DFT results

* monoclinic (P21/c) Hf0.5Zr0.5O2 with Al on 6.25% and Ti on 3.12% of cation sites and compensating vacancies on 1.56% of O sites, zero external stress, random alloy modelled by one Zr15Hf14Al2TiO63 SQS: HSE06 average low-frequency dielectric constant at constant strain 18.6, minimum principal static dielectric constant (clamped, constant strain) 15.7, intermediate principal static dielectric constant (strain-clamped) 19.0, largest principal low-frequency dielectric constant, clamped (fixed strain) 20.9
* Pca2₁ ZrO2 with Ca on 3.12% and W on 3.12% of the cation sites, zero external stress, random alloy modelled by one Zr30CaWO64 SQS: PBEsol average low-frequency dielectric constant at constant strain 27.1, long-axis (a) static dielectric constant, strain-clamped 23.3, static relative permittivity εr along the b axis at constant strain 29.6, clamped static relative permittivity along the polar axis c 28.6
* cation–anion codoped Pca2₁ Hf0.5Zr0.5O2 (Y on 6.25% of cation sites, Cl on 3.12% of anion sites), zero external stress, random alloy modelled by one Hf15Zr15Y2O62Cl2 SQS: r2SCAN+rVV10 average low-frequency dielectric constant at constant strain 23.3, long-axis (a) static dielectric constant, strain-clamped 20.5, static relative permittivity εr along the b axis at constant strain 24.6, clamped static relative permittivity along the polar axis c 24.7
* polar orthorhombic (Pca21) HfO2 with Mg on 3.12% of the cation sites and Mo on 3.12% of the cation sites, stress-free, one quasi-random Hf30MgMoO64 cell: HSE06 average low-frequency dielectric constant at constant strain 22.6, long-axis (a) static dielectric constant, strain-clamped 19.3, static relative permittivity εr along the b axis at constant strain 24.0, clamped static relative permittivity along the polar axis c 24.5
* Hf0.5Zr0.5O2 in the tetragonal P42/nmc structure with Ta replacing 12.5% of the cations and N replacing 6.25% of the anions, zero external stress, random alloy modelled by one Hf14Zr14Ta4O60N4 SQS: r²SCAN (remark: the same calculation in r2SCAN+rVV10 missed its lab check; the tetragonal cell is distorted, and is tetragonal only on average) average low-frequency dielectric constant at constant strain 59.5, minimum principal static dielectric constant (clamped, constant strain) 19.5, intermediate principal static dielectric constant (strain-clamped) 65.1, largest principal low-frequency dielectric constant, clamped (fixed strain) 94.0
* Pca2₁ ZrO2 with Mg on 6.25% and W on 6.25% of the cation sites, zero external stress, random alloy modelled by one Zr28Mg2W2O64 SQS: HSE06 average low-frequency dielectric constant at constant strain 26.7, long-axis (a) static dielectric constant, strain-clamped 21.2, static relative permittivity εr along the b axis at constant strain 28.8, clamped static relative permittivity along the polar axis c 30.2
* tetragonal (P42/nmc) ZrO2 with Ca on 6.25% of the cation sites and Mo on 6.25% of the cation sites, stress-free, one quasi-random Zr28Ca2Mo2O64 cell: r²SCAN (remark: the same calculation in r2SCAN+rVV10 missed its lab check; the tetragonal cell is distorted, and is tetragonal only on average) average low-frequency dielectric constant at constant strain 38.4, minimum principal static dielectric constant (clamped, constant strain) 23.6, intermediate principal static dielectric constant (strain-clamped) 43.8, largest principal low-frequency dielectric constant, clamped (fixed strain) 47.8
* polar o-phase ZrO2 (Pca21, No. 29) with Se at an anion-site fraction of 3.12%, no external stress, supercell composition Zr32O62Se2: LDA average low-frequency dielectric constant at constant strain 27.7, long-axis (a) static dielectric constant, strain-clamped 23.0, static relative permittivity εr along the b axis at constant strain 27.6, clamped static relative permittivity along the polar axis c 32.3
* polar orthorhombic Hf0.5Zr0.5O2 (space group 29) with a cation-site Ti fraction of 12.5%, (111) film, biaxial strain ε = -2%, one quasi-random cation arrangement in a Hf14Zr14Ti4O64 cell: r²SCAN (remark: not checked against measurements) average low-frequency dielectric constant at constant strain 26.2, static relative permittivity εr along the film normal at constant strain 27.8, direction-averaged optical permittivity 5.14, long-axis (a) static dielectric constant, strain-clamped 22.4, static relative permittivity εr along the b axis at constant strain 27.8, clamped static relative permittivity along the polar axis c 28.5
* cation–anion codoped Pca2₁ Hf0.5Zr0.5O2 (Sc on 3.12% of cation sites, F on 1.56% of anion sites), zero external stress, random alloy modelled by one Zr16Hf15ScO63F SQS: r2SCAN+rVV10 average low-frequency dielectric constant at constant strain 22.6, long-axis (a) static dielectric constant, strain-clamped 19.9, static relative permittivity εr along the b axis at constant strain 24.3, clamped static relative permittivity along the polar axis c 23.8
* tetragonal (P42/nmc) HfO2 with Eu on 18.8% of the cation sites and compensating vacancies on 4.69% of the O sites, stress-free, one quasi-random Hf26Eu6O61 cell: PBEsol (remark: the same calculation in r2SCAN+rVV10 missed its lab check; the tetragonal cell is distorted, and is tetragonal only on average; nearer to cubic than to tetragonal) average low-frequency dielectric constant at constant strain 27.1, minimum principal static dielectric constant (clamped, constant strain) 25.0, intermediate principal static dielectric constant (strain-clamped) 25.9, largest principal low-frequency dielectric constant, clamped (fixed strain) 30.3
* O-deficient, Nd-doped monoclinic ZrO2 (P21/c), 6.25% of cation sites holding Nd and 1.56% of O sites empty for charge neutrality, epitaxially strained to the (001) plane of the polar phase at -2% biaxial strain, in its own lowest-energy orientation, single Zr30Nd2O63 SQS: r²SCAN (remark: not checked against measurements) average low-frequency dielectric constant at constant strain 19.7, static εzz at fixed strain, z along the film normal, the long axis along z and the twofold axis normal to z 16.9, direction-averaged optical permittivity 4.85, minimum principal static dielectric constant (clamped, constant strain) 16.7, intermediate principal static dielectric constant (strain-clamped) 20.7, largest principal low-frequency dielectric constant, clamped (fixed strain) 21.7
* ZrO2 in the tetragonal P42/nmc structure with Sc replacing 6.25% of the cations and Cl replacing 3.12% of the anions, zero external stress, random alloy modelled by one Zr30Sc2O62Cl2 SQS: HSE06 (remark: the same calculation in r2SCAN+rVV10 missed its lab check; the tetragonal cell is distorted, and is tetragonal only on average; linear only in small fields; functionals disagree widely) average low-frequency dielectric constant at constant strain 33.2, minimum principal static dielectric constant (clamped, constant strain) 19.8, intermediate principal static dielectric constant (strain-clamped) 38.4, largest principal low-frequency dielectric constant, clamped (fixed strain) 41.4
* Ca-doped rock-salt BaO (2 Ca replacing Ba in 16 formula units), one quasi-random cell, stress-free, space group Fmm2, pseudocubic axes a ≤ b ≤ c, single domain at 0 K and fixed strain: PBEsol (remark: the same calculation in r2SCAN+rVV10 missed its lab check; a very soft mode makes the permittivity uncertain along one axis; functionals disagree on whether it's polar; the cell is polar, so this may be a frozen ferroelectric's response) directionally averaged static relative permittivity εr 232, static relative permittivity along the a axis 328, static dielectric constant along b 328, total (ionic + electronic) dielectric constant in the c direction 39.6
* monoclinic (P21/c) ZrO2 with V on 6.25% of cation sites and N on 3.12% of anion sites, zero external stress, random alloy modelled by one Zr30V2O62N2 SQS: r²SCAN average low-frequency dielectric constant at constant strain 21.0, minimum principal static dielectric constant (clamped, constant strain) 18.0, intermediate principal static dielectric constant (strain-clamped) 22.5, largest principal low-frequency dielectric constant, clamped (fixed strain) 22.6
* Pca2₁ HfO2 with Al on 12.5% and W on 6.25% of the cation sites, zero external stress, random alloy modelled by one Hf26Al4W2O64 SQS: LDA average low-frequency dielectric constant at constant strain 23.2, long-axis (a) static dielectric constant, strain-clamped 19.2, static relative permittivity εr along the b axis at constant strain 26.2, clamped static relative permittivity along the polar axis c 24.2
* P42/nmc tetragonal ZrO2 containing 6.25% tin on the metal sites, epitaxially strained to the (001) plane of the polar phase at -2% biaxial strain, in its own lowest-energy orientation, single Zr30Sn2O64 SQS: LDA (remark: the same calculation in r2SCAN+rVV10 missed its lab check) average low-frequency dielectric constant at constant strain 47.4, through-thickness static dielectric constant κ at constant strain, for a film with its fourfold axis along the normal 28.5, minimum principal static dielectric constant (clamped, constant strain) 27.3, intermediate principal static dielectric constant (strain-clamped) 55.3, largest principal low-frequency dielectric constant, clamped (fixed strain) 59.5
* Pca2₁ HfO2 with Ca on 3.12% and W on 3.12% of the cation sites, zero external stress, random alloy modelled by one Hf30CaWO64 SQS: r2SCAN+rVV10 average low-frequency dielectric constant at constant strain 21.7, long-axis (a) static dielectric constant, strain-clamped 19.4, static relative permittivity εr along the b axis at constant strain 23.4, clamped static relative permittivity along the polar axis c 22.3
* Pca2₁ HfO2 with Si on 6.25% and Ti on 6.25% of the cation sites, zero external stress, random alloy modelled by one Hf28Si2Ti2O64 SQS: HSE06 (remark: the polar phase is strongly distorted; the cell is held, and may deform if free) average low-frequency dielectric constant at constant strain 32.1, long-axis (a) static dielectric constant, strain-clamped 18.6, static relative permittivity εr along the b axis at constant strain 30.1, clamped static relative permittivity along the polar axis c 47.6
* Pca2₁ ZrO2 with Y on 6.25% and Mo on 3.12% of the cation sites, zero external stress, random alloy modelled by one Zr29Y2MoO64 SQS: PBEsol average low-frequency dielectric constant at constant strain 27.8, long-axis (a) static dielectric constant, strain-clamped 23.4, static relative permittivity εr along the b axis at constant strain 30.7, clamped static relative permittivity along the polar axis c 29.5
* (Si, Sn) co-doped monoclinic HfO2 (P21/c) with 6.25% Si and 6.25% Sn on the cation sites, zero external stress, random alloy modelled by one Hf28Si2Sn2O64 SQS: r2SCAN+rVV10 average low-frequency dielectric constant at constant strain 17.4, minimum principal static dielectric constant (clamped, constant strain) 14.5, intermediate principal static dielectric constant (strain-clamped) 17.4, largest principal low-frequency dielectric constant, clamped (fixed strain) 20.4
* Pb/F co-substituted anatase TiO2 with 1 Pb on the Ti sublattice and 2 F on the O sublattice per 16 f.u., stress-free P-4m2 cell, most stable atomic arrangement found, axes from the ideal anatase lattice (a ≤ b), evaluated for a single domain at 0 K with strain clamped: LDA (remark: the same calculation in r2SCAN+rVV10 missed its lab check) directionally averaged static relative permittivity εr 38.5, static relative permittivity along the a axis 44.7, static dielectric constant along b 44.7, total (ionic + electronic) dielectric constant in the c direction 26.0
* tetragonal (P42/nmc) ZrO2 with Sc on 12.5% of the cation sites and Mo on 6.25% of the cation sites, stress-free, one quasi-random Zr26Sc4Mo2O64 cell: PBEsol (remark: the same calculation in r2SCAN+rVV10 missed its lab check) average low-frequency dielectric constant at constant strain 39.5, minimum principal static dielectric constant (clamped, constant strain) 24.7, intermediate principal static dielectric constant (strain-clamped) 43.7, largest principal low-frequency dielectric constant, clamped (fixed strain) 50.1
* (Zn, Nb) co-doped BaTiO3 perovskite (1 Zn and 2 Nb on Ti sites per 8 f.u.), clamped single-domain crystal at 0 K, lowest-energy atomic arrangement found, optimized at zero stress, space group Cm, referred to pseudocubic axes a ≤ b ≤ c: LDA (remark: the same calculation in r2SCAN+rVV10 missed its lab check; the cell is polar, so this may be a frozen ferroelectric's response) directionally averaged static relative permittivity εr 89.9, static relative permittivity along the a axis 87.8, static dielectric constant along b 87.8, total (ionic + electronic) dielectric constant in the c direction 94.1